Simulation summary

At the BLYP level, Br3ClLi2Mg in Amm2, no. 38 (remark: doubtful: it includes the strain energy of another functional's geometry) shows an energy of mixing ΔE_mix (reference states: Li2MgBr4 and Li2MgCl4, both in space group Cmmm) of 4.513 meV/atom.